Computed values

| formula | space group | functional | result |
|---|---|---|---|
| Zr$_3$ON(11$\bar{2}$3) slab | R$\bar{3}$ | r²SCAN | electron work function 3.6 eV |
| PtCuF$_6$ | P$\bar{1}$ | r2SCAN+U | formation energy per atom -1.7 eV per atom |
| LiAlSe2 | I-42d | r2SCAN+rVV10 | mean sound velocity (Debye average) 2.62 km s⁻¹; maximum speed of sound in any direction 4.81 km s⁻¹; minimum acoustic velocity v$_{min}$ over all propagation directions 1.75 km s⁻¹; characteristic acoustic impedance of the polycrystalline material 15.5 MRayl; Cahill minimum thermal conductivity κ$_{min}$ at 300 K 0.60 W/(m K) |
| LiKSe | P4/nmm | r²SCAN | formation energy per atom -1.4 eV per atom |
| BeCs$_2$O$_2$ | P2$_1$/c | HSE06 | calculated electronic band gap 4.1 eV |
| CuZr$_2$Ge$_4$ | Cmcm | r2SCAN, with independent particles | imaginary refractive index k of the film at 365 nm 2.99; Re(ñ) of the film at 365 nm 2.94 |
| Nb$_3$NaTe$_4$O$_{16}$ | P2$_1$/m | r2SCAN with the gap of HSE06, with independent particles | imaginary refractive index k of the film at 532 nm 0.00; Re(ñ) of the film at 532 nm 2.31 |
| margarosanite (PbCa$_2$Si$_3$O$_9$) | - | Boltzmann equation in r2SCAN | off-diagonal share of the lattice thermal conductivity at 300 K from r2SCAN Boltzmann transport 21.49 %; max/min LTC anisotropy at 300 K (DFT-r2SCAN + BTE) 1.55; lattice thermal conductivity along the least conductive direction at 300 K (BTE, r2SCAN) 1.53 W/(m K); r2SCAN average phonon linewidth-to-frequency ratio at 300 K 2.4 %; BTE-calculated mean phonon thermal conductivity κ$_{ph}$ at 300 K using the r²SCAN functional 1.86 W/(m K) |
| SnBiLiTe$_3$ | Imm2 | r2SCAN+rVV10 | formation energy per atom -0.5 eV per atom |
| cubic boron antimonide | - | r²SCAN | incompressibility 105 GPa |
| ZnHgMg$_2$S$_4$ | Pmn2$_1$ | G₀W₀@r2SCAN, before the exciton | one-shot GW bandgap before subtracting the exciton binding energy 3.35 eV |
| Sn$_4$Mn$_6$YGe$_2$(10$\bar{1}$0) slab | P6/mmm | r²SCAN | surface formation energy 1.0 J/m^2 |